We ran WC on a nanosheet of CrPCl and found that its magnetization M is 0.67 μB/atom.